| Formula | Symmetry | System | Functional | Remark | Result |
|---|---|---|---|---|---|
| antiferrodistortive SrTiO3 | - | Cr(Ti), net spin 1 μB at charge +1 and 2 μB at charge 0 | DD-r2SCAN + one-dimensional multiphonon theory with HSE06 coupling | the carrier changes its orbital on the way; depends on the cell's size; may include a distortion of the host itself; other routes probably dominate; such values missed their lab check badly, and real capture can be far faster | direct multiphonon electron capture cross-section at 300 K, charge state +1 4.3e-21 cm² |
| 4H-SiC | P63mc | Si on C's site next to interstitial H, on the quasi-cubic site of C, net spin 1 μB at charge 0 and 0 μB at charge -1, in a metastable form at charge 0 | HISS + one-dimensional multiphonon theory with HSE06 coupling | one charge is never the lowest (negative U); from an extrapolated curve; other routes probably dominate; such values missed their lab check badly, and real capture can be far faster | direct multiphonon hole capture cross-section at 300 K, charge state -1 4.1e-22 cm² |